First-principles data

| Crystal | Space group | Functional | Result |
|---|---|---|---|
| Ca5Ta4O15 | P-3c1 | r2SCAN shifted to the HSE06 gap | n(0) 2.02; electronic contribution to the dielectric constant 4.08; n at 589 nm 2.06; Δn (long-wavelength limit) 0.061; birefringence at 589 nm 0.064; Abbe no. 34 |
| Hf6ZrIn | Amm2 | r2SCAN | reflectivity at 450 nm 49 %; reflectivity at 550 nm 62 %; reflectivity at 633 nm 58 %; reflectivity at 650 nm 57 % |
| MnSnTe2 | R-3m, rhombohedral | r2SCAN+rVV10 | magnetic moment 0.00 Bohr magnetons per atom |
| Sc6RhO12 | R-3 | r2SCAN shifted to the HSE06 gap | calculated absorption onset energy minus bandgap 0.08 eV; direct absorption edge (α = 10 μm⁻¹) 1.60 eV; α_direct at λ = 589 nm 31 per μm; theoretical maximum power conversion efficiency of a 0.5 μm thick solar cell from direct absorption 30.1 % |
| BaNiGa | C2/m, monoclinic | r2SCAN+rVV10 | bulk modulus K 20 GPa |
| PdIrVS4 | Imma, orthorhombic | r2SCAN | mean net atomic charge of Pd from Bader analysis 0.35 e; mean net atomic charge of Ir from Bader analysis 0.61 e; mean net atomic charge of V from Bader analysis 1.52 e; mean net atomic charge of S from Bader analysis -0.62 e |
| La5Cu2Ga5 | C2/m, monoclinic | r2SCAN | imaginary part of the interband dielectric function at 3 eV 10; imaginary part of the interband dielectric function at 5 eV 7.4 |
| SrLaAuTe3 | Pnma, orthorhombic | r2SCAN+rVV10 | occupation n_5d per La atom 1.9; occupation n_4f per La atom 0.2; La 4f-band center vs. VBM (occupied states) -1.43 eV; occupation n_5d per Au atom 9.7; Au 5d-band center vs. VBM (occupied states) -4.31 eV; occupation n_5s per Te atom 1.8 |